When ZrWN2 (P-3m1) (1 + 1 superlattice) is calculated with rev-vdW-DF2, the near-Fermi-level density of states (DOS, window half-width ≈ 0.4 eV) is 0.337 states/eV per atom.